Simulation summary

bare W(110), reaction HfCl4 → HfCl3* + Cl* at a full inhibitor layer of isopropanol (bound by iPrOH → C3H7O* + ½ H2; 4.0 per nm²), 1.48 nm² cell, gas at 10 Pa | transition-state theory on r²SCAN+rVV10 (remark: not checked against measurements; from a constrained structure, not a true saddle; the inhibitors move aside, over an unknown barrier; the top may be a constrained point on the way into the layer; with estimated vibrations) | Arrhenius activation energy Ea with the adsorbed state as initial state, T = 250 °C: 0.75 eV | log10 of the prefactor of the reaction from the adsorbed state in s⁻¹ at 250 °C: 12.1 | lg(k/s⁻¹) for the reaction starting from the adsorbed state, 250 °C: 4.9 | log10(k_rev/s⁻¹) at 250 °C: -1.7 | log10 of the gross forward rate per site in s⁻¹ at 250 °C, not corrected for the reverse reaction: -4.9
ordered GeSe0.75S0.25 (P-1), B at an interstitial site (B_i), alloy with ordered site occupancies | r²SCAN+rVV10 with HSE06 band edges (remark: a lower state may be missing) | (+/−) thermodynamic transition level above the valence band edge: 0.82 eV | (+/−) thermodynamic transition level below the conduction band edge: 0.63 eV
NaLi5Sn4 (R3m), r2SCAN structure | HSE06 + Boltzmann transport with a constant mean free path (remark: not checked against measurements) | three-axis average of the transverse orbital MR at a field-mean free path product of 100 T nm: 2.3 % | three-axis average of the transverse orbital MR at a field-mean free path product of 1000 T nm: 54 % | orbital Δρ∥/ρ0 averaged over three axes at Bℓ = 100 T·nm: 1.2 % | orbital Δρ∥/ρ0 averaged over three axes at Bℓ = 1000 T·nm: 22 %
zinc-blende GeSi (F-43m), vanadium (V, which isn't a vacancy) on Ge's site, with the pure elements as reservoirs | r²SCAN with HSE06 band edges (remark: not checked against measurements) | defect formation energy at mid-gap: 2.10 eV | stable charge state q at midgap EF: -1 e
the gas-phase dissociative electron attachment e⁻ + SiMe3(NEt2) → SiMe3 + NEt2⁻ | B2GP-PLYP-D3(BJ)//ωB97X-D3(BJ) (remark: not checked against measurements) | thermodynamic threshold (T = 0 K): 3.35 eV
wurtzite GaN co-doped with Mg (25% of cation sites) and Sn (25% of cation sites), cell and ions relaxed to zero stress, single Ga24Mg12Sn12N48 SQS cell | HSE06 (remark: the same calculation in r2SCAN+rVV10 missed its lab check) | ε∞ perpendicular to c: 5.33 | high-frequency dielectric constant parallel to the c axis: 5.50
dissociative electron attachment to gas-phase MoOClBr yielding Cl⁻ and MoOBr | PBE0-D3(BJ)//ωB97X-D3(BJ) (remark: not checked against measurements) | thermodynamic threshold (T = 0 K): 0.87 eV
initially clean MgO(100) with 2.8 nm⁻² of O replaced, each by 2 F, cell area 1.41 nm² | r²SCAN+rVV10 (remark: a rebuilt layer, which a real surface needn't reach) | mean Bader charge of added F bonded to 4 Mg: -0.94 e | ⟨d(F–Mg)⟩ for added F bonded to 4 Mg: 2.083 angstrom
a-Si3N4 slab terminated by NH2 (4.3 nm⁻²) and NH (4.3 nm⁻²), reaction N-H* + MoO2Cl2 → N-MoO2Cl* + HCl at a full inhibitor layer of phenol (bound by phenol → C6H5O* + H*; 1.7 per nm²), less one molecule per cell,, 1.16 nm² surface unit cell, gas-phase pressure of 10 Pa | transition-state theory on HSE06-D3(BJ)//r²SCAN+rVV10 (remark: not checked against measurements; its edge-sharing tetrahedra may be unusually reactive; one patch of a glass that a learned potential made; the slab has a lower form; with estimated vibrations) | Arrhenius activation energy Ea with the adsorbed state as initial state, T = 400 °C: 1.00 eV | lg(k/s⁻¹) for the reaction starting from the adsorbed state, 400 °C: 5.7 | log10 of the reactive uptake coefficient at 400 °C: -0.6
gas-phase dissociative ionization e⁻ + Bi(OMe)2 → Bi(OMe) + OCH3⁺ (rearranged) + 2 e⁻ | PBE0-D3(BJ)//ωB97X-D3(BJ) (remark: not checked against measurements) | thermodynamic threshold (T = 0 K): 9.43 eV
amorphous SiO2, reaction Si-O + H2S → Si-SH + H-O of one molecule with one Si-O bond, at one 1.61 Å bond picked as typical, with the attacked Si bonded to 4 O, and the leaving O to 2 Si at an angle of 158° to the bond | PBE0-D3(BJ) on r²SCAN+rVV10 geometries (remark: the same calculation in r2SCAN+rVV10 missed its lab check on reaction energies; a learned potential made the glass) | ΔE_rxn (vs. free molecule + empty glass, negative = favourable): 1.42 eV
gas-phase ion-pair formation e⁻ + Hf(NH2)(NMe2)2 → Hf(NMe2)2⁺ + NH2⁻ + e⁻ | ωB97M-V//ωB97X-D3(BJ) (remark: not checked against measurements) | thermodynamic threshold (T = 0 K): 9.41 eV
reaction Ti(N(CH3)2)Cl* → Ti(N(CH3)2)* + Cl* on Al-terminated γ-TiAl(110) | rev-vdW-DF2 (remark: this method missed its lab check) | ETS − EIS, with the adsorbed reactant as initial state: 0.98 eV
nonpolar layered hexagonal GaN in which the layers are held flat, zinc substitutes for 18.8% of the cations and 6.25% of the nitrogen sites are left empty to compensate, cell and ions relaxed to zero stress, single Ga39Zn9N45 SQS cell | LDA (remark: not checked against measurements) | lattice constant a: 3.324 angstrom | cell length c: 4.572 angstrom
AlN (P6_3mc), Al PKA, WZ, PKA coordinated by 4 N, 192 atoms, 0 K, recoil ≈3° off a bond axis and toward that neighbor, 3° to a PKA→bonded neighbor vector, 108° to c, impact parameter b = 0.1 Å for N 1.9 Å downrange, single run, E_PKA = 20.6 eV | PBEsol on r²SCAN geometries (remark: not checked against measurements) | maximum potential energy along the trajectory relative to the perfect crystal: 14.70 eV
O2* → 2 O* on the Si-terminated (10-12) surface of NbSi2 | harmonic transition-state theory on RPBE//rev-vdW-DF2 (remark: it probably has a faster way to split; no saddle, as the path falls straight to the products) | 200 °C forward rate constant, log10(k/s⁻¹): 12.2 | 300 °C forward rate constant, log10(k/s⁻¹): 12.3 | 400 °C forward rate constant, log10(k/s⁻¹): 12.3 | log10 of the reaction probability per incident gas molecule at 300 °C: 0.0